{"compound": "tetragonal Ni2AuIn", "space_group": "P4/mmm", "system": "same cell size and shape as Pd2AuIn", "method": "r2SCAN-L", "total magnetic moment per atom [Bohr magnetons per atom]": 0.00}
{"compound": "B2 TiRu", "space_group": "Pm-3m", "method": "r2SCAN+SOC", "electronic DOS in a window of about ±0.2 eV centered on the Fermi energy [states/eV per atom]": 0.224, "⟨v_F⟩ [10⁵ m/s]": 7.436}
{"compound": "monoclinic PbSn2ZnSe4", "space_group": "Cm", "method": "MACE-MPA-0 (machine-learned potential)", "elastic Debye temperature θ_D [K]": 153.3}
{"compound": "monoclinic RbAsCl2F2", "space_group": "C2", "method": "DFT (PBEsol)", "static relative permittivity": 7.3}
{"compound": "monoclinic BaSr5SSe3Te2", "space_group": "Cm", "system": "-1.6% strain applied along the [100] axis", "method": "hybrid DFT (HSE06)", "remark": "without LO-TO splitting", "maximum zone-center phonon frequency (no LO-TO splitting) [cm⁻¹]": 190}
{"compound": "tetragonal TaIr3Al2", "space_group": "P4/mmm", "method": "DFT (r2SCAN)", "300 K lattice-scattering resistivity in the basal plane [μΩ cm]": 5.767, "phonon contribution to the c-axis resistivity at 300 K [μΩ cm]": 5.701, "mean free path of electrons at 300 K [nm]": 32.17}
{"compound": "RbCuS", "space_group": "I4/mmm", "method": "hybrid DFT (HSE06)", "CBM effective mass [mₑ]": 0.52}
{"compound": "trigonal Y3GaAl2N6", "space_group": "P3m1", "method": "SCAN+rVV10", "CBM effective mass [mₑ]": 0.27}
{"compound": "tetragonal Mg4RhAg", "space_group": "P4/mmm", "method": "DFT (r2SCAN)", "remark": "without LO-TO splitting", "maximum zone-center phonon frequency (no LO-TO splitting) [cm⁻¹]": 342}
{"compound": "monoclinic RbK2NaI4", "space_group": "P2/m", "method": "DFT (r2SCAN)", "remark": "without LO-TO splitting", "maximum zone-center phonon frequency (no LO-TO splitting) [cm⁻¹]": 131}
{"compound": "tetragonal BaLaCuO4", "space_group": "I4mm", "method": "DFT-LDA", "electronic DOS in a window of about ±0.2 eV centered on the Fermi energy [states/eV per atom]": 0.280}
{"compound": "atokite (Pd3Sn)", "method": "rev-vdW-DF2", "frequency of the lowest Γ-point optical mode (negative values denote imaginary frequencies) [cm⁻¹]": 104.2}
{"compound": "rhombohedral Al2PAs", "space_group": "R3m", "method": "PBEsol on HSE06 bands + spin-orbit coupling", "isotropically averaged electron mobility μ_e at 300 K [cm²/(V s)]": 488.1, "electron mobility perpendicular to the c axis at 300 K [cm²/(V s)]": 491.5, "300 K electron mobility along the crystallographic c-axis [cm²/(V s)]": 481.2, "electron mobility at 300 K averaged over directions in the strained plane [cm²/(V s)]": 491.5, "electron mobility μ_⊥ (perpendicular to the strained plane, T = 300 K) [cm²/(V s)]": 481.2}
{"compound": "L12 Ni3Sn", "system": "(001) biaxial strain, ε = +3%", "method": "PBEsol+DMFT", "largest long-lived d-shell local moment in the paramagnetic state [Bohr magnetons]": 0.123, "largest instantaneous d-electron local moment [Bohr magnetons]": 0.999, "m*/m_band": 1.640}
{"compound": "orthorhombic Ir2Pt", "space_group": "Immm", "method": "DFT-LDA", "electronic DOS in a window of about ±0.2 eV centered on the Fermi energy [states/eV per atom]": 1.188, "⟨v_F⟩ [10⁵ m/s]": 4.807}
{"compound": "Ruddlesden-Popper Sr3Fe2O6", "space_group": "I4/mmm", "system": "+3% shear strain between [001] and [110]", "method": "PET-OMat-S (machine-learned potential)", "remark": "not the ground state", "total energy per atom referenced to zero strain [meV per atom]": 2.122, "shear stress component [GPa]": 1.582}